Relaxed structures from a DFT study of these cases:
- N on O's site with added F near the interface of amorphous HfO2 on amorphous In2O3
- N on O's site near the interface of amorphous HfO2 on amorphous In2O3

They can include metastable forms and reference structures, such as a clean host or a free molecule. Learned potentials proposed many of the starting structures, and made any amorphous part.

A periodic cell (FHf40In52NO157, charge +4), relaxed in r2SCAN:
251
Lattice="11 0 0 0 11 0 0 0 26.2338" pbc="T T T"
O 10.915 9.522 0.023
Hf 5.416 5.553 0.197
Hf 7.736 8.243 0.241
O 5.874 9.54 0.236
O 9.534 7.228 0.31
O 10.951 4.609 0.421
In 9.832 0.252 0.622
O 1.103 0.859 0.553
O 3.803 6.587 0.609
O 7.736 0.92 0.733
In 1.728 5.761 0.75
O 2.718 3.742 0.982
O 2.832 9.709 1.155
In 0.771 2.915 1.337
In 5.743 0.415 1.368
In 4.402 8.392 1.51
O 3.796 1.332 1.572
O 8.69 9.448 1.692
O 6.537 7.492 1.829
O 9.931 2.019 1.851
In 10.675 8.412 1.934
In 7.952 2.871 1.976
O 5.545 4.749 2.012
O 1.443 7.351 2.209
In 2.165 0.195 2.462
O 6.105 2.115 2.628
In 4.205 3.155 2.637
O 0.99 4.82 2.872
O 0.216 10.243 3.094
O 8.171 4.684 3.162
O 5.61 10.207 3.188
O 1.366 1.996 3.258
In 7.429 9.109 3.312
In 6.376 6.035 3.432
O 4.279 7.522 3.501
In 10.122 5.397 3.589
O 9.841 7.488 3.714
In 2.379 6.496 3.833
In 10.329 1.441 3.873
O 8.295 1.907 4.021
O 3.492 4.58 4.141
In 6.335 0.937 4.501
O 2.701 10.552 4.497
O 4.279 2.044 4.574
In 1.587 3.629 4.596
O 6.999 7.608 4.662
O 10.412 3.492 4.786
In 4.254 9.074 4.945
In 0.821 9.602 5.032
O 7.855 10.347 4.956
In 8.163 3.662 5.224
O 6.314 5.078 5.401
O 2.277 8.066 5.391
O 1.238 5.608 5.546
O 10.797 0.492 5.667
O 9.12 5.52 5.718
In 8.877 7.57 5.651
In 4.742 3.732 5.77
O 6.631 2.434 6.032
In 3.23 0.921 6.064
O 5.127 10.748 6.124
O 1.867 2.61 6.412
O 10.348 8.888 6.46
In 9.049 10.673 6.567
In 10.741 4.782 6.864
O 4.639 8.092 6.903
In 5.931 6.456 6.969
In 2.491 6.683 7.027
O 4.111 5.256 7.207
O 7.519 7.973 7.315
In 0.42 1.549 7.518
O 4.226 2.384 7.45
O 9.832 2.973 7.509
O 1.956 10.901 7.553
In 5.915 9.532 7.82
In 6.069 1.544 7.856
O 7.519 0.025 8.019
O 1.49 4.971 8.158
O 10.055 6.219 8.27
O 10.176 0.033 8.366
In 2.966 3.636 8.504
In 0.387 9.26 8.496
O 1.629 7.635 8.654
O 6.948 3.157 8.768
O 4.831 0.121 9.015
In 8.442 7.132 9.022
O 6.45 6.249 9.119
O 1.571 2.179 9.415
In 8.893 3.204 9.372
In 2.682 0.351 9.508
In 0.609 5.999 9.733
O 9.64 8.72 9.75
O 6.725 9.287 9.883
In 8.689 10.62 9.92
In 6.039 4.421 10.086
O 3.73 8.804 10.128
O 4.058 4.059 10.248
O 10.357 4.314 10.202
O 1.165 10.121 10.312
N 4.058 7.692 10.527
O 9.167 1.552 10.689
In 6.313 7.568 11.028
In 5.344 10.58 11.022
In 0.448 2.906 11.179
O 8.193 6.755 11.232
O 3.193 7.103 11.228
O 7.631 3.929 11.343
O 3.495 0.433 11.443
O 1.618 4.742 11.489
O 0.478 7.161 11.476
In 1.727 8.881 11.808
F 5.589 5.755 11.857
In 9.652 8.142 11.904
In 3.547 5.005 12.11
O 8.724 10.029 12.111
O 6.482 0.621 12.349
In 7.896 2.105 12.341
O 5.578 8.889 12.47
O 1.112 1.79 12.785
In 3.248 1.849 12.891
O 10.12 3.926 12.993
In 8.295 5.173 12.972
O 4.49 3.45 13.117
In 0.391 5.607 13.053
O 0.172 9.089 13.312
O 3.011 9.038 13.416
O 9.602 6.803 13.563
In 7.058 9.896 13.587
In 10.104 10.787 13.659
O 9.27 1.617 13.919
O 3.943 6.013 14.041
O 7.174 3.177 14.066
O 1.54 4.106 14.258
O 6.908 5.67 14.444
O 3.729 0.886 14.613
Hf 0.156 2.702 14.565
Hf 4.294 8.036 14.622
Hf 5.458 4.155 14.802
O 8.848 9.347 14.784
In 2.219 10.434 14.808
O 0.889 6.521 14.883
O 6.217 8.237 14.979
O 0.499 0.575 15.102
O 6.987 0.292 15.203
Hf 10.492 7.952 15.28
Hf 2.487 5.441 15.585
Hf 8.011 2.183 15.671
O 9.65 3.605 15.687
O 1.219 8.921 15.794
O 3.633 3.782 15.902
O 3.926 9.688 16.044
O 5.946 2.593 16.23
O 9.188 6.493 16.248
Hf 7.136 6.812 16.231
Hf 4.971 0.61 16.258
O 3.41 7.186 16.262
O 0.974 2.499 16.543
O 9.277 0.826 16.594
O 5.709 5.358 16.589
Hf 8.185 10.098 16.665
O 9.956 9.049 17.035
Hf 9.363 4.745 17.34
Hf 0.204 0.862 17.438
O 1.867 5.048 17.427
O 7.225 8.437 17.405
Hf 2.387 8.559 17.415
O 8.026 3.215 17.529
O 3.644 1.114 17.616
O 6.346 10.897 17.559
Hf 2.631 3.101 17.682
Hf 6.259 4.051 18.007
O 1.449 10.354 18.005
O 0.846 7.446 18.128
O 7.623 5.669 18.19
O 4.456 3.411 18.548
O 10.66 4.477 18.764
O 8.549 10.191 18.828
O 1.533 1.694 18.937
O 10.11 1.555 19.028
Hf 10.253 8.616 19.03
Hf 6.547 9.672 19.142
O 3.26 9.033 19.22
Hf 1.306 5.811 19.393
Hf 2.958 0.14 19.451
O 5.852 7.862 19.517
O 3.237 6.254 19.635
O 2.179 3.88 19.652
O 9.034 7.3 19.809
O 4.99 10.749 19.92
Hf 0.259 2.95 20.149
O 6.161 4.509 20.067
Hf 7.164 6.429 20.248
Hf 8.966 0.575 20.43
O 10.58 10.011 20.402
Hf 4.138 3.675 20.532
O 7.243 1.8 20.585
O 0.487 7.526 20.611
Hf 4.072 7.648 20.633
O 3.684 1.71 20.799
O 7.223 10.239 21.038
O 0.342 4.958 21.163
O 2.012 10.718 21.239
O 9.612 2.489 21.323
O 8.493 5.151 21.258
Hf 5.674 0.787 21.559
O 5.516 6.626 21.628
Hf 7.512 3.492 21.816
Hf 9.912 6.567 21.874
Hf 0.91 9.128 21.866
O 1.12 2.482 21.981
O 3.241 4.729 21.97
O 7.856 7.586 21.987
O 5.421 2.871 22.129
O 2.784 8.009 22.137
O 9.295 0.159 22.383
O 10.039 8.55 22.689
O 4.29 10.921 22.723
Hf 2.523 1.082 22.828
Hf 8.063 9.571 22.893
Hf 1.349 4.465 23.021
O 6.542 4.767 23.224
O 0.579 6.448 23.244
Hf 10.267 1.777 23.278
O 6.801 0.317 23.485
O 8.257 2.771 23.49
Hf 6.643 6.768 23.472
Hf 4.49 4.407 23.587
O 6.207 8.806 23.65
O 0.836 0.543 23.745
O 3.027 2.837 23.804
O 9.1 6.309 23.907
O 1.199 8.998 23.914
O 10.789 3.654 23.997
Hf 2.681 7.302 24.134
O 4.704 6.383 24.191
O 2.556 5.241 24.454
Hf 5.067 10.302 24.535
Hf 10.484 7.888 24.746
O 8.608 9.061 24.82
O 3.159 0.442 24.852
O 9.393 1.121 25.01
O 3.573 8.925 24.962
Hf 7.46 1.78 25.08
In 9.411 4.728 25.284
O 5.508 1.151 25.546
O 4.981 3.869 25.491
O 6.921 6.595 25.567
Hf 1.832 10.114 25.608
O 1.277 7.318 25.658
In 3.55 2.261 25.859
O 7.88 3.578 26.149

A periodic cell (FHf40In52NO157, charge +2), relaxed in r2SCAN:
251
Lattice="11 0 0 0 11 0 0 0 26.2338" pbc="T T T"
O 10.92 9.518 0.03
Hf 5.416 5.567 0.21
Hf 7.735 8.239 0.234
O 5.882 9.536 0.225
O 9.533 7.22 0.301
O 10.963 4.608 0.415
In 9.84 0.253 0.613
O 1.107 0.856 0.553
O 3.804 6.602 0.615
O 7.742 0.914 0.723
In 1.728 5.773 0.774
O 2.72 3.744 0.983
O 2.84 9.705 1.157
In 5.748 0.411 1.364
In 0.774 2.921 1.353
In 4.417 8.399 1.546
O 3.794 1.327 1.568
O 8.687 9.441 1.684
O 9.934 2.013 1.846
O 6.532 7.466 1.815
In 7.955 2.872 1.987
O 5.543 4.744 2.015
In 10.671 8.416 1.957
O 1.441 7.357 2.231
In 2.164 0.188 2.473
O 6.104 2.106 2.617
In 4.202 3.146 2.646
O 0.989 4.826 2.873
O 0.217 10.24 3.112
O 8.176 4.684 3.157
O 5.608 10.178 3.153
O 1.371 1.997 3.258
In 7.441 9.098 3.316
In 6.399 6.012 3.444
O 4.274 7.515 3.516
In 10.12 5.399 3.61
O 9.802 7.487 3.709
In 10.323 1.431 3.874
In 2.372 6.498 3.87
O 8.287 1.914 4.011
O 3.487 4.565 4.139
In 6.328 0.931 4.509
O 2.701 10.55 4.495
O 4.293 2.027 4.572
In 1.575 3.631 4.616
O 10.406 3.479 4.747
O 6.998 7.602 4.66
O 7.859 10.367 4.921
In 4.253 9.061 4.969
In 0.826 9.621 5.083
In 8.195 3.637 5.27
O 6.339 5.055 5.401
O 2.273 8.069 5.409
O 1.251 5.606 5.567
O 10.763 0.491 5.673
O 9.15 5.517 5.715
In 8.856 7.561 5.689
In 4.75 3.722 5.772
In 3.23 0.907 6.082
O 6.644 2.413 6.053
O 5.12 10.724 6.118
O 1.85 2.579 6.403
O 10.316 8.892 6.455
In 9.014 10.657 6.579
In 10.759 4.835 6.917
O 4.632 8.06 6.894
In 5.938 6.421 7.001
In 2.565 6.721 7.092
O 4.119 5.236 7.186
O 7.498 7.973 7.343
O 4.221 2.382 7.423
In 0.403 1.538 7.529
O 9.816 3.005 7.468
O 1.924 10.866 7.529
In 6.038 1.496 7.868
In 5.86 9.493 7.912
O 7.491 10.981 8.008
O 1.529 4.966 8.169
O 10.03 6.221 8.326
O 10.135 0.049 8.374
In 2.956 3.578 8.535
In 0.328 9.269 8.542
O 1.546 7.647 8.613
O 6.946 3.03 8.849
O 4.809 0.11 8.997
O 6.535 6.098 9.038
In 8.399 7.13 9.095
O 1.547 2.108 9.389
In 8.897 3.231 9.356
In 2.662 0.214 9.531
In 0.669 5.985 9.751
O 9.601 8.731 9.753
In 8.624 10.639 9.945
O 6.722 9.318 9.953
In 6.04 4.374 10.095
O 4.069 4.001 10.24
O 10.389 4.302 10.179
N 4.115 7.671 10.189
O 3.738 9.038 10.423
O 1.106 10.075 10.383
O 9.259 1.589 10.695
O 3.156 6.954 11.008
In 0.392 2.811 11.139
In 6.102 7.586 11.061
In 5.212 10.529 11.093
O 7.682 3.955 11.32
O 8.075 6.875 11.293
O 3.49 0.663 11.416
O 1.607 4.601 11.541
O 0.468 7.099 11.489
In 1.936 8.688 11.688
F 5.67 5.645 11.914
In 9.695 8.167 11.89
In 3.549 5.119 12.016
O 8.831 10.081 12.088
O 6.577 0.596 12.209
In 7.933 2.141 12.33
O 5.616 8.883 12.693
O 0.974 1.712 12.81
In 3.131 1.974 12.918
In 8.261 5.26 12.924
O 10.06 3.928 13.017
In 0.382 5.557 13.044
O 4.414 3.536 13.123
O 0.247 9.074 13.3
O 3.038 9.007 13.44
In 7.168 9.967 13.531
In 10.264 10.851 13.516
O 9.614 6.825 13.553
O 9.246 1.585 13.938
O 7.124 3.164 14.048
O 4.006 6.033 14.073
O 1.523 4.067 14.294
O 6.933 5.682 14.474
O 3.688 0.92 14.589
Hf 0.108 2.708 14.585
Hf 4.39 8.062 14.591
O 8.897 9.403 14.748
In 2.211 10.41 14.733
Hf 5.442 4.191 14.77
O 0.9 6.519 14.854
O 0.508 0.577 15.144
O 6.281 8.282 15.148
O 6.96 0.315 15.179
Hf 10.51 7.985 15.228
Hf 2.507 5.479 15.563
Hf 7.978 2.181 15.657
O 9.613 3.606 15.69
O 1.223 8.93 15.794
O 3.625 3.797 15.907
O 3.922 9.716 16.029
Hf 4.945 0.607 16.216
O 5.929 2.606 16.234
O 9.213 6.499 16.259
Hf 7.154 6.815 16.266
O 3.424 7.213 16.256
O 9.239 0.827 16.614
O 0.927 2.52 16.575
O 5.707 5.37 16.602
Hf 8.174 10.084 16.614
O 9.97 9.08 17.018
Hf 9.358 4.746 17.336
Hf 0.187 0.846 17.419
O 1.879 5.072 17.417
Hf 2.404 8.577 17.383
O 8.015 3.216 17.532
O 7.333 8.413 17.505
O 6.32 10.848 17.516
O 3.639 1.121 17.602
Hf 2.62 3.113 17.656
Hf 6.244 4.044 17.988
O 1.444 10.357 18.019
O 0.859 7.466 18.132
O 7.628 5.659 18.21
O 4.445 3.405 18.55
O 10.663 4.487 18.762
O 8.556 10.225 18.826
O 1.533 1.694 18.937
O 10.111 1.565 19.029
Hf 10.253 8.625 19.004
Hf 6.569 9.674 19.12
O 3.268 9.035 19.215
Hf 2.958 0.148 19.429
Hf 1.309 5.823 19.374
O 5.851 7.871 19.525
O 2.173 3.888 19.642
O 3.244 6.245 19.649
O 9.06 7.292 19.821
O 4.998 10.766 19.901
Hf 0.264 2.954 20.132
O 6.153 4.511 20.066
Hf 7.167 6.431 20.23
Hf 8.97 0.582 20.42
O 10.579 10.009 20.395
Hf 4.132 3.683 20.524
O 7.246 1.806 20.584
O 0.5 7.533 20.613
Hf 4.072 7.658 20.624
O 3.682 1.715 20.8
O 7.221 10.246 21.039
O 0.34 4.97 21.16
O 2.016 10.721 21.235
O 9.615 2.501 21.32
O 8.484 5.16 21.263
Hf 5.67 0.79 21.54
O 5.518 6.626 21.625
Hf 7.506 3.497 21.811
Hf 9.915 6.577 21.858
Hf 0.912 9.134 21.858
O 1.123 2.493 21.977
O 3.236 4.728 21.972
O 7.857 7.597 21.981
O 5.42 2.875 22.125
O 2.791 8.018 22.139
O 9.3 0.164 22.378
O 10.042 8.556 22.686
O 4.297 10.927 22.721
Hf 2.525 1.086 22.819
Hf 8.064 9.578 22.886
Hf 1.345 4.475 23.012
O 6.539 4.767 23.229
O 0.584 6.459 23.243
Hf 10.269 1.787 23.266
O 6.809 0.315 23.494
O 8.253 2.771 23.484
Hf 6.64 6.771 23.457
Hf 4.487 4.411 23.588
O 6.208 8.808 23.646
O 0.836 0.552 23.733
O 3.034 2.834 23.807
O 9.105 6.313 23.9
O 1.198 9.004 23.915
O 10.785 3.663 23.991
Hf 2.68 7.303 24.131
O 4.699 6.392 24.181
O 2.556 5.243 24.448
Hf 5.071 10.305 24.533
Hf 10.486 7.889 24.743
O 8.612 9.063 24.817
O 3.159 0.441 24.851
O 9.401 1.126 25.003
O 3.575 8.928 24.954
Hf 7.466 1.78 25.077
In 9.415 4.74 25.29
O 5.509 1.157 25.545
O 4.977 3.884 25.497
O 6.92 6.594 25.554
Hf 1.84 10.109 25.616
O 1.28 7.319 25.661
In 3.551 2.264 25.862
O 7.891 3.576 26.15

A periodic cell (FHf40In52NO157, charge +3, net moment 1 μB), relaxed in r2SCAN:
251
Lattice="11 0 0 0 11 0 0 0 26.2338" pbc="T T T"
O 10.893 9.503 0.018
Hf 7.722 8.158 0.222
Hf 5.531 5.517 0.278
O 9.528 7.18 0.296
O 5.844 9.495 0.266
O 10.95 4.577 0.426
O 3.843 6.477 0.529
In 9.829 0.234 0.644
O 1.066 0.846 0.569
In 1.774 5.69 0.601
O 7.726 0.884 0.756
O 2.702 3.69 0.992
O 2.787 9.692 1.135
In 5.716 0.365 1.389
In 0.75 2.901 1.386
In 4.314 8.31 1.399
O 3.774 1.293 1.594
O 6.459 7.235 1.632
O 8.662 9.362 1.68
O 9.902 1.995 1.897
In 10.717 8.345 1.891
In 7.918 2.854 2.009
O 5.552 4.634 2.058
O 1.498 7.267 2.083
In 2.122 0.169 2.456
O 6.085 2.043 2.652
In 4.183 3.095 2.68
O 0.99 4.768 2.893
O 8.185 4.676 3.139
O 0.186 10.21 3.069
O 5.59 10.182 3.241
O 1.353 1.963 3.293
In 7.457 9.199 3.323
In 6.367 6.002 3.417
O 4.275 7.474 3.397
In 10.123 5.36 3.572
O 10.038 7.474 3.749
In 2.357 6.44 3.76
In 10.289 1.442 3.922
O 8.246 1.945 4.071
O 3.486 4.525 4.17
O 7.131 7.586 4.49
O 2.666 10.555 4.512
In 6.319 0.955 4.557
In 1.566 3.603 4.636
O 4.312 2.005 4.654
O 10.409 3.454 4.81
In 4.219 9.051 4.826
In 0.774 9.567 5.007
O 7.852 10.405 4.968
In 8.179 3.67 5.291
O 2.233 8.037 5.263
O 6.316 5.044 5.367
O 1.269 5.581 5.557
In 8.936 7.553 5.615
O 10.731 0.484 5.709
O 9.16 5.517 5.655
In 4.744 3.712 5.824
In 3.182 0.878 6.123
O 6.664 2.45 6.186
O 5.094 10.723 6.173
O 1.844 2.587 6.45
O 10.351 8.908 6.481
O 4.601 7.935 6.646
In 9.005 10.604 6.64
In 10.719 4.877 6.899
In 2.57 6.686 6.933
In 6.002 6.361 7.037
O 7.549 7.894 7.163
O 4.15 5.208 7.276
In 0.335 1.607 7.538
O 4.199 2.344 7.516
O 9.7 3.077 7.516
O 1.893 10.913 7.629
In 6.015 1.379 7.835
In 5.778 9.372 7.784
O 7.443 10.812 8.06
O 1.469 4.981 8.157
O 10.008 6.372 8.252
O 10.153 0.099 8.431
In 2.905 3.611 8.528
O 1.566 7.643 8.487
In 0.363 9.305 8.531
O 7.233 5.193 8.598
In 8.263 7.158 9.036
O 4.763 10.968 9.044
O 5.988 7.751 9.133
In 8.667 3.519 9.3
O 1.471 2.171 9.406
In 2.71 0.373 9.578
O 6.625 2.463 9.559
In 0.541 6.025 9.686
O 9.555 8.816 9.717
O 3.319 7.147 9.834
In 8.705 10.86 10.002
In 5.957 4.494 10.08
O 3.983 4.25 10.216
O 10.232 4.455 10.247
O 1.476 9.891 10.365
N 3.562 7.938 10.641
O 9.264 1.878 10.662
O 6.811 10.229 10.821
In 5.613 0.96 10.861
In 0.283 2.844 11.117
In 6.019 8.316 11.078
O 7.856 7.225 11.215
O 3.621 1.178 11.319
O 7.492 4.345 11.485
O 1.551 4.726 11.459
O 0.485 7.166 11.452
F 5.346 6.159 11.579
In 9.637 8.253 11.818
In 1.787 8.738 12.032
In 3.474 5.061 12.116
O 9.062 10.287 12.081
In 8.268 2.669 12.486
O 6.684 1.306 12.574
O 0.953 1.572 12.77
O 10.192 3.678 12.938
In 0.162 5.505 12.937
In 7.617 5.875 12.903
In 3.034 2.104 13.092
O 5.848 8.767 13.063
O 4.515 3.595 13.172
In 7.201 10.382 13.267
O 9.44 6.792 13.404
O 0.163 8.979 13.355
O 3.174 9.107 13.467
In 10.302 10.85 13.638
O 3.54 6.262 13.824
O 9.266 1.589 14.058
O 1.661 3.909 14.137
O 7.337 3.588 14.321
O 6.236 6.098 14.438
O 3.709 0.94 14.634
Hf 0.175 2.634 14.597
Hf 4.578 8.007 14.608
O 8.854 9.4 14.663
O 0.631 6.293 14.841
Hf 5.447 4.139 14.921
In 2.285 10.387 14.879
O 6.957 0.333 15.186
O 0.553 0.519 15.186
Hf 10.434 7.956 15.212
Hf 2.398 5.486 15.488
O 6.278 8.446 15.632
Hf 8.025 2.159 15.704
O 9.758 3.57 15.734
O 1.248 8.753 15.711
O 3.616 3.864 15.897
O 3.914 9.665 16.068
Hf 4.976 0.552 16.245
O 9.054 6.453 16.16
O 3.472 7.105 16.232
O 5.951 2.532 16.285
Hf 7.082 6.841 16.491
Hf 8.105 9.997 16.544
O 9.226 0.737 16.623
O 1.009 2.451 16.566
O 5.792 5.237 16.714
O 9.97 9.054 16.937
Hf 9.387 4.73 17.311
Hf 0.189 0.821 17.445
O 1.814 5.052 17.37
Hf 2.4 8.477 17.361
O 6.314 10.719 17.521
O 3.685 1.12 17.625
O 8.1 3.174 17.551
Hf 2.627 3.125 17.673
O 7.6 8.326 17.737
O 1.498 10.341 17.883
Hf 6.323 3.939 18.106
O 0.788 7.438 18.095
O 7.666 5.597 18.299
O 4.457 3.408 18.562
O 10.653 4.465 18.762
O 8.576 10.255 18.831
O 1.539 1.665 18.945
O 10.114 1.565 19.042
Hf 10.151 8.597 18.961
O 3.223 9.018 19.181
Hf 6.613 9.636 19.167
Hf 2.966 0.12 19.405
Hf 1.269 5.813 19.36
O 5.832 7.829 19.453
O 2.171 3.88 19.633
O 3.2 6.261 19.576
O 9.066 7.247 19.891
O 4.994 10.696 19.927
Hf 0.261 2.937 20.147
O 6.155 4.464 20.129
Hf 7.164 6.408 20.263
O 10.595 9.974 20.328
Hf 8.978 0.576 20.429
Hf 4.125 3.648 20.544
O 7.236 1.794 20.574
O 0.494 7.494 20.575
Hf 4.049 7.653 20.562
O 3.699 1.684 20.783
O 7.234 10.238 21.062
O 0.327 4.932 21.16
O 2.003 10.72 21.226
O 9.611 2.482 21.344
O 8.476 5.13 21.288
Hf 5.664 0.764 21.549
O 5.492 6.63 21.565
Hf 7.493 3.477 21.839
Hf 0.905 9.103 21.799
Hf 9.928 6.538 21.852
O 1.126 2.466 21.98
O 3.233 4.718 21.978
O 7.828 7.58 22.002
O 2.795 8.039 22.086
O 5.407 2.835 22.156
O 9.33 0.131 22.383
O 10.037 8.528 22.654
O 4.288 10.919 22.736
Hf 2.513 1.065 22.826
Hf 8.071 9.558 22.902
Hf 1.351 4.448 23.014
O 6.505 4.769 23.206
O 0.673 6.468 23.176
Hf 10.26 1.772 23.294
Hf 6.537 6.788 23.416
O 6.809 0.313 23.512
O 8.249 2.772 23.523
Hf 4.477 4.389 23.613
O 6.186 8.821 23.651
O 0.842 0.571 23.799
O 3.022 2.821 23.808
O 9.227 6.279 23.899
O 1.183 9.02 23.866
O 10.791 3.649 23.997
O 4.622 6.408 24.062
Hf 2.653 7.294 24.063
O 2.52 5.219 24.497
Hf 5.05 10.298 24.545
Hf 10.482 7.871 24.708
O 8.599 9.018 24.813
O 3.159 0.434 24.867
O 9.383 1.107 25.028
O 3.546 8.91 24.953
Hf 7.453 1.757 25.1
In 9.402 4.714 25.296
O 6.942 6.542 25.446
O 4.989 3.873 25.51
O 5.501 1.131 25.577
O 1.266 7.325 25.614
Hf 1.799 10.112 25.572
In 3.554 2.252 25.873
O 7.855 3.578 26.178

A periodic cell (FHf40In52NO157, charge +3, net moment 1 μB), relaxed in r2SCAN:
251
Lattice="11 0 0 0 11 0 0 0 26.2338" pbc="T T T"
O 10.87 9.469 0.028
Hf 7.707 8.131 0.207
Hf 5.551 5.474 0.319
O 9.509 7.151 0.305
O 5.831 9.475 0.264
O 10.948 4.544 0.49
In 1.823 5.613 0.521
In 9.775 0.187 0.605
O 1.069 0.772 0.559
O 3.861 6.436 0.58
O 7.711 0.872 0.729
O 2.694 3.634 0.985
O 2.704 9.553 1.196
In 0.747 2.787 1.265
In 5.738 0.342 1.39
In 4.366 8.293 1.415
O 3.785 1.238 1.591
O 6.47 7.21 1.651
O 8.636 9.361 1.671
O 9.898 1.933 1.855
In 10.655 8.376 1.907
In 7.936 2.856 2.024
O 5.566 4.596 2.096
O 1.48 7.224 2.105
In 2.134 0.145 2.461
O 6.109 2.013 2.644
In 4.189 3.047 2.696
O 1.106 5.076 2.873
O 8.241 4.717 3.022
O 0.209 10.202 3.097
O 1.397 2.032 3.215
O 5.602 10.161 3.231
In 7.455 9.169 3.336
In 6.488 5.934 3.428
O 4.273 7.523 3.42
In 10.135 5.364 3.535
O 10.033 7.47 3.72
In 10.319 1.428 3.876
In 2.465 6.474 3.88
O 8.286 2.004 4.084
O 3.521 4.507 4.18
O 7.168 7.553 4.501
O 2.688 10.584 4.503
In 6.361 0.962 4.555
O 10.486 3.477 4.601
In 1.599 3.638 4.638
O 4.356 2.006 4.654
In 4.257 9.084 4.866
O 7.897 10.432 4.919
In 0.823 9.618 5.072
O 2.273 8.072 5.33
O 6.425 5.003 5.386
In 8.318 3.605 5.457
O 1.353 5.585 5.618
In 8.986 7.525 5.62
O 10.724 0.503 5.684
O 9.277 5.492 5.651
In 4.81 3.715 5.83
In 3.212 0.892 6.129
O 6.708 2.409 6.203
O 5.124 10.711 6.164
O 1.838 2.582 6.428
O 10.376 8.904 6.469
In 9.007 10.573 6.633
O 4.655 7.926 6.665
In 10.803 4.961 7.005
In 2.657 6.733 7.05
In 6.074 6.347 7.055
O 7.621 7.874 7.157
O 4.233 5.205 7.28
O 9.677 3.112 7.364
In 0.351 1.579 7.525
O 4.221 2.344 7.487
O 1.898 10.89 7.572
In 6.012 1.325 7.814
In 5.792 9.321 7.859
O 7.444 10.766 8.053
O 1.577 5.022 8.194
O 10.117 6.481 8.294
O 10.149 0.081 8.397
In 2.944 3.58 8.549
O 7.308 5.127 8.568
O 1.68 7.687 8.603
In 0.326 9.223 8.574
O 4.74 10.924 8.989
In 8.306 7.126 9.064
O 6.1 7.639 9.131
In 8.684 3.47 9.256
O 1.5 2.14 9.371
O 6.628 2.402 9.534
In 2.67 0.281 9.557
In 0.67 6.056 9.756
O 9.518 8.827 9.751
O 10.365 4.364 10.003
In 8.7 10.831 9.998
In 5.993 4.455 10.052
O 4.023 4.209 10.225
O 1.3 9.979 10.415
O 3.881 8.133 10.509
O 9.28 1.844 10.614
In 5.603 0.875 10.802
O 6.784 10.138 10.781
N 3.139 7.261 10.99
In 0.312 2.868 11.092
In 6.045 8.202 11.123
O 3.62 1.071 11.275
O 7.897 7.148 11.257
O 7.601 4.303 11.373
O 1.559 4.748 11.496
O 0.348 7.156 11.497
F 5.506 6.047 11.655
In 9.575 8.266 11.882
In 1.717 8.732 11.99
In 3.503 5.192 12.067
O 8.996 10.307 12.113
In 8.25 2.614 12.408
O 6.644 1.283 12.52
O 1.006 1.703 12.768
O 10.141 3.725 12.866
In 7.728 5.73 12.932
In 3.084 2.096 12.989
In 0.176 5.526 13.004
O 4.46 3.625 13.123
O 5.811 8.766 13.108
In 7.129 10.381 13.269
O 0.123 9.022 13.374
O 9.444 6.804 13.497
O 3.098 9.005 13.489
In 10.204 10.849 13.706
O 9.231 1.641 14.027
O 3.827 6.089 14.027
O 7.256 3.657 14.211
O 1.522 4.066 14.219
O 6.435 6.162 14.504
O 3.68 0.959 14.586
Hf 0.144 2.681 14.576
Hf 4.566 8.052 14.671
O 8.78 9.415 14.686
O 0.714 6.461 14.823
In 2.259 10.407 14.816
Hf 5.354 4.304 14.854
O 0.532 0.567 15.149
O 6.903 0.397 15.171
Hf 10.424 8.007 15.232
Hf 2.386 5.532 15.54
Hf 7.956 2.257 15.641
O 9.694 3.652 15.681
O 1.202 8.855 15.737
O 6.226 8.496 15.759
O 3.564 3.877 15.909
O 3.885 9.733 16.045
Hf 4.928 0.616 16.216
O 5.898 2.634 16.226
O 9.126 6.525 16.247
O 3.394 7.191 16.278
Hf 7.102 6.879 16.488
Hf 8.061 10.092 16.545
O 9.162 0.839 16.577
O 0.924 2.479 16.574
O 5.709 5.348 16.708
O 9.999 9.285 16.926
Hf 9.371 4.752 17.314
Hf 0.124 0.819 17.42
O 1.758 5.083 17.396
Hf 2.313 8.535 17.38
O 8.037 3.229 17.508
O 6.248 10.745 17.508
O 3.654 1.174 17.62
Hf 2.571 3.143 17.666
O 7.744 8.374 17.768
O 1.506 10.413 17.888
Hf 6.246 3.998 18.041
O 0.69 7.49 18.109
O 7.627 5.629 18.272
O 4.401 3.45 18.557
O 10.611 4.473 18.788
O 8.495 10.364 18.818
O 1.497 1.695 18.941
Hf 9.984 8.623 18.884
O 10.08 1.574 19.041
O 3.182 9.05 19.192
Hf 6.567 9.669 19.154
Hf 2.925 0.156 19.389
Hf 1.217 5.841 19.376
O 5.819 7.84 19.399
O 2.129 3.904 19.65
O 3.151 6.283 19.589
O 9.039 7.219 19.911
O 4.958 10.718 19.926
Hf 0.232 2.945 20.143
O 6.124 4.471 20.105
Hf 7.133 6.408 20.245
O 10.515 9.934 20.287
Hf 8.943 0.598 20.432
Hf 4.085 3.669 20.536
Hf 4.021 7.684 20.536
O 7.203 1.793 20.596
O 0.477 7.46 20.621
O 3.665 1.704 20.786
O 7.194 10.229 21.066
O 0.285 4.923 21.19
O 1.941 10.741 21.213
O 9.583 2.486 21.348
O 8.436 5.131 21.29
Hf 5.627 0.774 21.548
O 5.468 6.658 21.539
Hf 7.457 3.484 21.835
Hf 9.898 6.531 21.849
Hf 0.855 9.102 21.767
O 1.091 2.47 21.997
O 3.198 4.718 22.002
O 7.805 7.576 22.018
O 2.773 8.06 22.072
O 5.374 2.845 22.16
O 9.315 0.122 22.382
O 10.015 8.518 22.661
O 4.255 10.916 22.738
Hf 2.471 1.053 22.826
Hf 8.051 9.551 22.894
Hf 1.319 4.438 23.023
O 6.468 4.774 23.206
O 0.662 6.457 23.208
Hf 10.238 1.774 23.285
Hf 6.481 6.793 23.398
O 6.783 0.314 23.514
O 8.226 2.781 23.52
Hf 4.453 4.373 23.618
O 6.167 8.822 23.659
O 0.81 0.566 23.802
O 3.009 2.797 23.822
O 9.229 6.261 23.919
O 1.159 9.007 23.861
O 10.783 3.633 24.045
O 4.564 6.407 24.016
Hf 2.627 7.288 24.031
O 2.487 5.202 24.535
Hf 5.028 10.292 24.535
Hf 10.472 7.846 24.704
O 8.591 9.008 24.816
O 3.132 0.393 24.888
O 9.36 1.111 25.018
O 3.532 8.883 24.958
Hf 7.43 1.762 25.087
In 9.398 4.712 25.331
O 6.895 6.54 25.437
O 4.979 3.865 25.519
O 5.484 1.118 25.575
O 1.271 7.326 25.644
Hf 1.792 10.046 25.582
In 3.572 2.213 25.866
O 7.833 3.583 26.188
